Computed values

Crystal  Case  Theory  Remark  ΔE$_{B}$(O 1s, initial state) with respect to the pristine-film O average [eV]  Initial-state oxygen 1s core-electron binding energy minus that of the same atom without the defect [eV]
melt-quenched amorphous InGaZnO$_{4}$ (quench rate 3 K/ps)  O atom (bonded to 2 In and 2 Zn; 2.17 Å from the defect) at interstitial H (charge -1; as H on metal; nearest metals In at 1.8 Å, Zn at 1.9 Å, Zn at 2.1 Å, Zn at 2.3 Å and In at 3.2 Å)  DFT (r2SCAN)  not checked against measurements; a learned potential made the glass; usually not the lowest form at this charge; includes a lasting rearrangement of the glass; without the cell's charged background, about 0.2 eV higher per unit of positive charge; with the core hole its sign may differ  -0.24  -0.12